crystal  space group  system  functional  volume [Å³ per atom]
MnFe2  Cmme, #67  +0.8% equibiaxial strain in (100)  MEAM (force field)  12.0